Simulation summary

Task: estimate the r2SCAN+rVV10 result for the etch step (*Si)SiH2F → *SiF + SiH2(g) (SiH2 leaving) on Si(111) with one H on each top Si atom (1.15 nm² surface cell) (remark: a structure isn't fully relaxed).
Answer: r(Si–F) for the newly formed bond, product 1.62 Å

Task: estimate the r2SCAN+rVV10 result for the etch step (*O)2SiF(OH) + HF(g) + NH3(g) → (*O)SiF2(OH) + *OH + NH3(g) (HF breaking the Si-O back bond, with NH3 as the proton's relay) on OH-terminated α-quartz SiO2(0001) (9.7 geminal silanols/nm²) (1.44 nm² surface cell).
Answer: r(Si–F) for the newly formed bond, product 1.59 Å and r(O–H) for the newly formed bond, product 0.97 Å